Calculated properties

[rev-vdW-DF2//r2SCAN+rVV10] otherwise H-terminated (110) face of diamond, reaction SiH3* → SiH2* + H* (decomposition of an adsorbed fragment; the group's H moves to a surface C atom that is bonded to its site) at two bonded surface atoms (C-SiH3 and bare C), calculated in a cell of 1.07 square nanometers (remark: not checked against measurements; the reference surface relaxed to a lower form): reaction energy = -0.17 eV
[optB88-vdW//rev-vdW-DF2] the reaction Ni(tmeda)Cl2* + Al* → Ni(tmeda)Cl* + AlCl* on Al-terminated Ni2Al3(10-11), tmeda: tetramethylethylenediamine (remark: this method puts whole depositions too far uphill): reaction energy (each species adsorbed separately) = -0.27 eV
[r2SCAN on r2SCAN+rVV10 geometries] a-SnO₂, reaction Sn-O + NH3 → Sn-NH2 + H-O of one molecule with one Sn-O bond, one site picked for a low-lying product, d(Sn–O) = 2.04 Å, ∠Sn–O–Sn = 141°, attacked Sn bound to 6 O, leaving O to 2 Sn (remark: the same calculation in r2SCAN+rVV10 missed its lab check on reaction energies; a learned potential made the glass; other bonds change too; the search is unsure in glasses with a metal): reaction energy (from the free gas and the empty glass, negative if favourable) = -0.60 eV
[RPBE//r2SCAN+rVV10] hydroxylated hexagonal La₂O₃(0001) with a surface OH concentration of 10.0 × 10¹⁴ cm⁻², reaction O-H* + O-Zr(C5H5)(NMe2)2* → (O)2Zr(C5H5)(NMe2)* + HNMe2 (later ligand exchange; following O-H* + ZrCp(NMe2)3 → O-Zr(C5H5)(NMe2)2* + HNMe2; the grafted Zr is bonded to one O and one OH of the surface), cell cross-section 1.20 nm² parallel to the surface (remark: not checked against measurements): reaction energy (to the separated products, at the best site found) = -1.07 eV
[ωB97M-V//r2SCAN+rVV10] LiF(100) facet, ligand transfer F* + SiHCl(CH3)2 → H* + SiFCl(CH3)2, which hands H to a top Li atom (originally bonded to 5 F), simulation cell with a 1.18 nm² cross-section parallel to the surface (remark: not checked against measurements; a surface atom is also pulled from its site; the product has a lower form): reaction energy (from the separated reactants to the separated products) = 3.11 eV, desorption energy of the gaseous product = 0.79 eV
[rev-vdW-DF2] surface reaction CH₃OH* → CH₃* + OH* on Ir(211) precovered with 1.6 (Cp)/nm², 1.82 nm² of surface per periodic cell (remark: not checked against measurements): reaction energy (each species adsorbed separately) = -1.08 eV
[rev-vdW-DF2] the reaction MoN(PF3)* → MoN* + PF3* on Mo/N-terminated β-Mo2N(001) (remark: this method puts whole depositions too far uphill; a ligand is bound by another atom than usual): reaction energy (each species adsorbed separately) = 0.09 eV
[optB88-vdW//rev-vdW-DF2] CCHCHCHCO* fragmentation step giving CHCHCHC* + CO* on an Pt(111) slab (remark: not checked against measurements): reaction energy (each species adsorbed separately) = -0.52 eV
[rev-vdW-DF2//r2SCAN+rVV10] uncovered Cu₂O (111) crystal face, etch step Cl2(g) → 2 Cl (each on 1 Cu), with the surface's Cu-Cu formed, and Cu-Cu and Cu-Cu parted (Cl2 breaking its Cl-Cl bond), computational cell spanning 1.24 nm² in the surface plane (remark: not checked against measurements; the surface is metastable, as it has a lower form): reaction energy (from the separated reactants to the product) = -3.81 eV
[RPBE//r2SCAN+rVV10] clean Ge(001)-(2×1) apart from the reaction site, reaction CH2* → CH* + H* (decomposition of an adsorbed fragment; the group's H moves to a surface Ge atom that is bonded to its site) bridging neighbouring atoms of two dimers in one row (Ge and Ge), cell cross-section 2.56 nm² parallel to the surface (remark: not checked against measurements; other bonds change too; the surface rearranged as it relaxed): reaction energy = 0.71 eV
[r2SCAN+rVV10//rev-vdW-DF2] reaction of adsorbed cyclo[CCH(O)CHCHCH] with adsorbed O to adsorbed cyclo[C(O)CCHCHCH] and OH on Cu(111) (remark: not checked against measurements): reaction energy (each species adsorbed separately) = -0.96 eV
[r2SCAN+rVV10//rev-vdW-DF2] the reaction ZrCpCl3* + SiCl3* → ZrCpCl2* + SiCl4* on Si-terminated ZrSi2(021) (axes c < a < b) (remark: this method puts whole depositions too far uphill): reaction energy (each species adsorbed separately) = 0.63 eV
[optB88-vdW//rev-vdW-DF2] cleavage of adsorbed Si₃H₈ to adsorbed SiH₃SiHSiH₃ plus adsorbed H on Ni/Si-terminated NiSi(111) precovered to 1.9 dmap per nm², 1.54 nm² cell, dmap: 1-dimethylamino-2-propoxide (remark: not checked against measurements; an adsorbed state may be short-lived; it may split as it lands; the layer rearranges into a lower form than its reference; the layer has a lower arrangement that the search missed): reaction energy (each species adsorbed separately) = -0.75 eV
[r2SCAN+rVV10//rev-vdW-DF2] transfer of one chlorine atom from adsorbed Al(CH₃CH(CH₂)CH₃)Cl₂ to the Al/Ru-terminated RuAl(110) surface leaving adsorbed Al(CH₃CH(CH₂)CH₃)Cl (remark: this method puts whole depositions too far uphill; the slab's lower magnetic state isn't used): reaction energy (each species adsorbed separately) = 0.13 eV
[rev-vdW-DF2//r2SCAN+rVV10] clean β-Ga₂O₃(010) surface, etch step PF3(g) → F (on 2 Ga) + PF2 (on 1 Ga and 1 O), with the surface's Ga-O parted (PF3 breaking its P-F bond), computational cell spanning 1.37 nm² in the surface plane (remark: not checked against measurements; the surface is metastable, as it has a lower form): reaction energy (from the separated reactants to the product) = -2.55 eV
[r2SCAN+rVV10] GaSb(110) at zero adsorbate coverage, etch step (*Sb)2(*SbBr)GaBr → the surface without it + GaBr(g) (GaBr leaving; once the site has reacted with 1 Br2), simulation cell with a 1.58 nm² cross-section parallel to the surface (remark: not checked against measurements): reaction energy (to the separated products) = 2.07 eV, desorption energy of the gaseous product = 1.12 eV
[r2SCAN+rVV10//rev-vdW-DF2] reaction Al(N(CH3)2)2I* → Al(N(CH3)2)I* + N(CH3)2* on Al-terminated D023-ZrAl3(110) (remark: this method puts whole depositions too far uphill): reaction energy (each species adsorbed separately) = -0.38 eV
[rev-vdW-DF2] Rh(100): cyclo[CH(O)CHCHCH₂CHCH]* → cyclo[CH(O)CHCHCHCHCH]* + H* (remark: not checked against measurements): reaction energy (each species adsorbed separately) = -0.42 eV
[rev-vdW-DF2] dissociation of adsorbed RuH(PF₃)₂ into adsorbed RuH(PF₃) and PF₃ on the Ru/Si-terminated (110) surface of CsCl-structured RuSi bearing 12.3 Si atoms per nm², 0.97 nm² of surface per periodic cell (remark: this method puts whole depositions too far uphill; the surface itself rearranges): reaction energy (each species adsorbed separately) = 0.35 eV
[RPBE//r2SCAN+rVV10] clean molybdenum (110) surface, reaction RuCp2 → Ru(C5H5)* + C5H5* (dissociative adsorption), cell cross-section 1.12 nm² parallel to the surface (remark: not checked against measurements): reaction energy (from the separated reactants to the product, at the best site found) = -2.03 eV
[RPBE//r2SCAN+rVV10] clean (-111) facet of m-HfO₂, etch step *HfCl + HCl(g) → *HfCl-Cl + H (on 1 O), where Cl is shared with Hf (HCl splitting its H-Cl bond; once the site has reacted with 1 HCl), simulation cell with a 1.31 nm² cross-section parallel to the surface (remark: not checked against measurements; other bonds change too; the product isn't quite the equation's): reaction energy (from the separated reactants to the product) = -0.25 eV
[RPBE//rev-vdW-DF2] the reaction SiH3Cl* → SiH3* + Cl* on Si-terminated NiSi2(111) precovered with 9.5 Cl per nm², 1.15 nm² cell (remark: not checked against measurements; the surface itself rearranges; the layer rearranges into a higher form than its reference, and a lower one may exist): reaction energy (each species adsorbed separately) = 2.61 eV
[r2SCAN on r2SCAN+rVV10 geometries] a-SiOₓ (x = 1.5, Si₄₄O₆₆ model), reaction Si-Si + HCl → Si-Cl + H-Si of one molecule with one Si-Si bond, at one 2.38 Å bond selected for low transition-state energy, attacked Si coordinated by 3 O and 1 Si, leaving Si by 2 O and 2 Si, its other bonds at 108°, 108° and 115° to the breaking bond (remark: the same calculation in r2SCAN+rVV10 missed its lab check on reaction energies; the glass is a bond-switching model): reaction energy (from the free gas and the empty glass, negative if favourable) = -0.65 eV
[r2SCAN+rVV10] H-covered Si(001)-2×1 with rebonded SB steps, reaction H* + H* → H2(g) (recombinative desorption) at the two atoms of the upper terrace's last dimer (Si-H and Ge-H), 4.73 nm² cell (remark: not checked against measurements): reaction energy (to the separated products) = 1.80 eV, reaction energy (to the adsorbed products, before desorption) = 1.76 eV, desorption energy of the gaseous product = 0.04 eV
[optB88-vdW//rev-vdW-DF2] cleavage of CH₂CHC* into CHCHC* and H* on the Al/Cu-terminated (101) surface of θ-phase CuAl₂ (remark: not checked against measurements): reaction energy (each species adsorbed separately) = 0.11 eV
[RPBE//r2SCAN+rVV10] fluorinated anatase TiO₂ (101) slab with 10.3 F atoms per square nanometre, ligand transfer F* + AlCl(CH3)2 → CH3* + AlFCl(CH3), which hands CH3 to a top Ti atom (originally bonded to 4 O and 2 F), simulation cell with a 1.16 nm² cross-section parallel to the surface (remark: not checked against measurements): reaction energy (from the separated reactants to the separated products) = 0.20 eV, reaction energy (from the separated reactants to the adsorbed products, before desorption) = 0.74 eV, desorption energy of the gaseous product = -0.55 eV
[RPBE//rev-vdW-DF2] the reaction Al(acac)I* → AlI* + acac* on Al-terminated NiAl(100), acac: acetylacetonate (remark: this method puts whole depositions too far uphill): reaction energy (each species adsorbed separately) = -0.28 eV
[HSE06-D3(BJ)//r2SCAN+rVV10] (101)-oriented alpha-cristobalite SiO₂ with a silanol number of 4.9 OH/nm2 (all single silanols), reaction O-Si(OEt)3* + NH2 → O-Si(OEt)2(OCHMe)* + NH3 (hydrogen abstraction by a radical; following O-H* + Si(OEt)4 → O-Si(OEt)3* + EtOH; the grafted Si is bonded to one O of the surface), calculated in a cell of 1.63 square nanometers (remark: not checked against measurements): reaction energy (from the separated reactants to the separated products) = -0.50 eV, reaction energy (from the separated reactants to the adsorbed products, before desorption) = -0.76 eV, desorption energy of the gaseous product = 0.26 eV
[optB88-vdW//rev-vdW-DF2] reaction AlH(Cp)* → Al(Cp)* + H* on Al/Cu-terminated η2-CuAl(001) (axes b < c < a) (remark: this method puts whole depositions too far uphill): reaction energy (each species adsorbed separately) = 0.33 eV
[optB88-vdW//rev-vdW-DF2] SiH₃Cl* → SiH₂Cl* + H* on Si-terminated RhSi(011) (MnP type, b < a < c) with 8.8 Cl nm⁻² preadsorbed, 1.58 nm² of surface per periodic cell (remark: not checked against measurements; the layer rearranges into a higher form than its reference, and a lower one may exist; an adsorbed state may be short-lived): reaction energy (each species adsorbed separately) = -0.50 eV
[r2SCAN+rVV10] silicon-rich a-SiN:H ([H] = 13 at.%, cell composition Si₅₂N₅₆H₁₆), reaction Si-H + NH3 → Si-NH2 + H2 of one molecule with one Si-H bond, at one 1.48 Å bond picked as typical, with the attacked Si bonded to H at 1.48, N at 1.75, N at 1.77 and Si at 2.41 Å, and the leaving H to 1 Si (remark: this method missed its lab check on reaction energies; the glass is a bond-switching model; other bonds change too): reaction energy (from the free gas and the empty glass, with the by-product removed to the gas, negative if favourable) = -0.39 eV
[rev-vdW-DF2//r2SCAN+rVV10] θ-TaN(0001) with 1 ML NH on the bulk-continuation N sites, reaction N-TaCl4* + H → N-TaCl3* + HCl (ligand's removal by a hydrogen atom; following N-H* + TaCl5 → N-TaCl4* + HCl; the grafted Ta is bonded to one N of the surface), cell cross-section 0.89 nm² parallel to the surface (remark: not checked against measurements; its electronic state is in doubt; other bonds change too): reaction energy (from the separated reactants to the separated products) = -2.59 eV